Calculated properties

We ran r2SCAN+D3(BJ) on K2RuBr6 (space group C2/m) and found that its maximum atom-resolved spin moment is 1.501 μ_B.

We ran r2SCAN+rVV10 on Cl6 Cs2 Cu1 Mn1 (space group No. 139) and found that its maximum atom-resolved spin moment is 4.221 μ_B.

We ran DFT-PBEsol on Ni-site Mg in Co1 Ni1 O6 Y2 (space group No. 148) (1 in 4) (remark: doubtful: the moment doesn't fit the electron count, so bands are partly filled on this k-mesh) and found that its N(E) within ~0.4 eV of EF is 0.502 states/eV per atom, its spin polarisation in the vicinity of the Fermi level is -26.98 %, its M_tot per cell is 5.38 μ_B and its maximum atom-resolved spin moment is 0.648 μ_B.

When a (11-20)-oriented Au1 P1 Sr1 surface (space group No. 187) (8.6 Å film) is calculated with v2-sregTM, the EA is 3.18 eV.

We ran DFT (LDA) on S-site Cl (site 3 of 5) in S5 Se5 Sn3 Zr2 (space group No. 156) (1 in 15) (remark: doubtful: it includes the strain energy of another functional's geometry) and found that its energy of substitution is -0.45 eV.

We ran N12 on the (110) surface of CrGeO4 (space group I41md) (8.8 Å film) and found that its work function is 6.67 eV.

When Au substituting for Pt (site 1 of 5) in Pt7Ag5 (space group Pmm2) (1 in 21) is calculated with DFT-r2SCAN, the unit-cell edge length a is 2.781 Å, the b-axis lattice constant is 8.451 Å, the cell length c is 8.175 Å, the average bond length at the dopant site (12 nearest neighbors) is 2.851 Å and the change in average atomic volume is 0.386 %.

When a (10-10)-oriented Al3 Nb2 Pt1 surface (space group No. 194) (13.5 Å film) is calculated with DFT-r2SCAN, the average nearest-neighbour interatomic distance is 2.614 Å, the film thickness t from the outermost nuclear positions is 12.25 Å and the minimum distance between any two atoms is 2.426 Å.

When Co1 Fe1 Mn2 Ni2 Pd2 (space group No. 10) is calculated with DFT-PBEsol (remark: doubtful), the mass density is 9.678 g/cc, the average nearest-neighbour interatomic distance is 2.475 Å, the unit-cell edge length a is 4.453 Å, the b-axis lattice constant is 2.594 Å, the cell length c is 16.55 Å and the conventional-cell β is 95.03 degrees.

When Sn4BiP2 (space group C2/m) is calculated with MACE-MPA-0 (machine-learned potential) (remark: doubtful: it relaxed to a cell whose proportions differ from the given one's by over 8%), the average volume per atom is 26.0 A^3/atom.

When As1 Mn1 O8 Y2 (space group No. 119) is calculated with HISS, the calculated Eg is 4.09 eV.

We ran HSEsol on Au1 Cu1 Pd2 Sn4 (space group No. 164) (remark: doubtful) and found that its N(E) within ~0.2 eV of EF is 0.316 states/eV per atom.

We ran DFT-r2SCAN on Au2 Rh2 Y3 Zn1 (space group No. 40) and found that its heat of formation is -0.82 eV/atom.

When a (110)-oriented Br3 Cs1 In1 surface (space group No. 225) (8.0 Å film) is calculated with r2SCAN+rVV10, the EA is 3.81 eV.

When Ge2 In3 Mg3 Ni1 (space group No. 189) is calculated with DFT-PBEsol, the average volume per atom is 19.6 A^3/atom.

We ran DFT-HSE06 on C3 N6 Y2 (space group No. 2) and found that its calculated widest gap in the density of states around EF is 3.526 eV and its calculated energy separation between the highest filled and lowest empty states is 3.526 eV.